Computed values

MnCo6Pt [P4/mmm] was studied in DFT (PBEsol) (remark: doubtful), where its length of lattice vector a equals 3.529 angstrom, its cell parameter along the c axis equals 7.055 angstrom, its calculated density equals 11.41 g cm⁻³, its avg. NN distance rNN equals 2.456 angstrom, its min. Mn–1NN distance equals 2.443 angstrom and its longest Mn bond length in the first coordination shell equals 2.495 angstrom. Within DFT (r2SCAN), Pb5Ge11 [P3m1] (ε_biax = +1% in the (0001) plane) is found to have a length of lattice vector a of 4.326 angstrom, a cell parameter along the c axis of 28.35 angstrom, a calculated density of 6.633 g cm⁻³, an avg. NN distance rNN of 2.596 angstrom, a min. Pb–1NN distance of 2.689 angstrom and a longest Pb bond length in the first coordination shell of 2.754 angstrom. PdNiSi2 [P21/m] was studied in DFT (PBE), where its length of lattice vector a equals 5.419 angstrom, its b equals 3.403 angstrom, its cell parameter along the c axis equals 5.939 angstrom, its calculated density equals 6.711 g cm⁻³, its avg. NN distance rNN equals 2.352 angstrom and its conventional unit cell angle β equals 90.47 deg. Within DFT (PBE), an ultrathin sheet of FeTe is found to have a length of lattice vector a of 3.619 angstrom, an avg. NN distance rNN of 2.570 angstrom and a thickness between the outermost atoms of 3.681 angstrom. Within DFT (PBEsol), ScInSi2O7 [C2] (ε_biax = -1% in the (010) plane) is found to have a length of lattice vector a of 6.505 angstrom, a b of 8.681 angstrom, a cell parameter along the c axis of 4.670 angstrom, a calculated density of 4.234 g cm⁻³, an avg. NN distance rNN of 1.717 angstrom and a min. Si–1NN distance of 1.615 angstrom. Within PBE+U, GdRuSn4 [I4/mcm] is found to have a length of lattice vector a of 6.737 angstrom and a cell parameter along the c axis of 13.03 angstrom. Within DFT (PBEsol), Ni [Fm-3m] (treated as non-magnetic) is found to have a length of lattice vector a of 3.456 angstrom, a calculated density of 9.447 g cm⁻³ and an avg. NN distance rNN of 2.444 angstrom. In the lab, Ni (fcc, Fm-3m) shows a = 3.52 Å (298 K) and a density of 8.9 g/cm³ (298 K). Co5Pd [Amm2] was studied in DFT (PBEsol), where its length of lattice vector a equals 8.115 angstrom, its b equals 2.541 angstrom, its cell parameter along the c axis equals 12.99 angstrom, its calculated density equals 9.945 g cm⁻³, its avg. NN distance rNN equals 2.436 angstrom and its min. Co–1NN distance equals 2.393 angstrom.